First-principles data

| formula | case | functional | remark | result |
|---|---|---|---|---|
| zincblende AsGa | arsenic antisite on the gallium site adjacent to sulfur replacing arsenic, +1 charge state, C_3v configuration | HSE06 at r2SCAN's lattice | - | mean distance from S to 3 Ga neighbours (for the defect's S, 64-site cell, one k-point) 2.352 Å |
| an O vacancy near the interface of Hf0.5Zr0.5O2/SiO2 on Si(001) | 0.2 Å into the Si from interface 4, the lower (001) face of Si against SiO2, at a site bonded to 2 Si | HSE06 | one site in one model; this method missed its lab check | effective correlation energy U (charge -1) -1.33 eV |